Computed values

formula; case; theory; remark; result
reaction H2O* + O* → 2 OH* on Ru(0001) precovered with 9.8 CO per nm²; 1.02 nm² cell; rev-vdW-DF2; not checked against measurements; reaction energy E_rxn, non-interacting separate adsorbates 0.13 eV
bare (110) face of molybdenum; "reaction Mo(CO)6 → Mo(CO)5* + CO* at a full inhibitor layer of methanesulfonic acid (bound by MeSO3H → CH3SO3* + ½ H2; 5.9 per nm²), less one molecule per cell,, 1.54 nm² cell"; optB88-vdW//r2SCAN+rVV10; "not checked against measurements; the reference layer relaxed to a lower form"; reaction energy to the adsorbed products, relative to the separated reactants 0.02 eV
hydroxylated α-cristobalite SiO2(101) with 4.9 single silanols per nm²; reaction O-H* + B2H6 → O-B2H5* + H2 (first ligand exchange), 1.63 nm² cell; r2SCAN+rVV10; "not checked against measurements; other bonds change too"; "E(separated products) − E(separated reactants) 0.06 eV; reaction energy from separated reactants to adsorbed products, before desorption 0.00 eV; desorption energy E_des (gaseous product) 0.06 eV"
SiCH3* dissociation to CH3* + Si* at the Si-terminated CoSi2(111) surface; -; r2SCAN+rVV10//rev-vdW-DF2; not checked against measurements; reaction energy E_rxn, non-interacting separate adsorbates 0.53 eV
loss of one H atom from adsorbed CH2NC to the Co(0001) surface, leaving CHNC* and H*; -; rev-vdW-DF2; not checked against measurements; reaction energy E_rxn, non-interacting separate adsorbates 0.00 eV
TiCl2* + H* reaction yielding TiCl* + HCl* on the Si-terminated (021) face of TiSi2 in the C49 structure (axis convention a < c < b); -; optB88-vdW//rev-vdW-DF2; this method puts whole depositions too far uphill; reaction energy E_rxn, non-interacting separate adsorbates 1.33 eV
Al2O3 (amorphous, 7.2 surface F per nm²); reaction MoF6 → MoF5* + F*, 1.11 nm² cell; optB88-vdW//r2SCAN+rVV10; "not checked against measurements; one patch of a glass that a learned potential made; the slab has a lower form"; reaction energy to the adsorbed products, relative to the separated reactants -1.99 eV
loss of one Cl atom from adsorbed SiHCl3 to the Ir(111) surface, leaving SiHCl2* and Cl*; -; rev-vdW-DF2; not checked against measurements; reaction energy E_rxn, non-interacting separate adsorbates -1.39 eV
loss of one H atom from adsorbed CH3NC to the Rh(111) surface, leaving CH2NC* and H*; -; RPBE//rev-vdW-DF2; not checked against measurements; reaction energy E_rxn, non-interacting separate adsorbates 0.29 eV
the reaction Al(N(CH3)2)3* + RhCl(CO)2* → Al(N(CH3)2)3Cl* + Rh(CO)2* on Al/Rh-terminated RhAl(110); -; r2SCAN+rVV10//rev-vdW-DF2; this method puts whole depositions too far uphill; reaction energy E_rxn, non-interacting separate adsorbates -0.65 eV
the reaction BHCl* → BCl* + H* on W(110); -; r2SCAN+rVV10//rev-vdW-DF2; not checked against measurements; reaction energy E_rxn, non-interacting separate adsorbates -0.27 eV
the reaction CH3CH2C* → CH3CHC* + H* on N/Ti-terminated TiN(100); -; rev-vdW-DF2; not checked against measurements; reaction energy E_rxn, non-interacting separate adsorbates 0.55 eV
*Al(C2H5)3Cl + *RuCl3 → *Al(C2H5)2Cl + *Ru(C2H5)Cl3 on Al-terminated RuAl(100); -; optB88-vdW//rev-vdW-DF2; "this method puts whole depositions too far uphill; a pose with a barely broken bond is lower; a bond is so stretched that an adsorbate may be little more than its pieces"; reaction energy E_rxn, non-interacting separate adsorbates -0.80 eV
slab of Si(111) whose top-layer atoms are each capped with one H; etch step (*Si)3SiBr + HBr(g) → (*Si)2SiBr2 + *SiH (HBr breaking the Si-Si back bond), 1.15 nm² cell; HSE06-D3(BJ)//r2SCAN+rVV10; "not checked against measurements; other bonds change too"; ΔE (separated reactants → product) 0.36 eV
the reaction SiBr2Cl2* → SiBr2Cl* + Cl* on Si-terminated hexagonal MoSi2(10-11); -; r2SCAN+rVV10//rev-vdW-DF2; "not checked against measurements; the surface itself rearranges"; reaction energy E_rxn, non-interacting separate adsorbates -1.03 eV
CH3N* ⟶ CH3* + N* at the Si-terminated (011) facet of IrSi (lattice constants b < a < c); -; rev-vdW-DF2; not checked against measurements; reaction energy E_rxn, non-interacting separate adsorbates 0.12 eV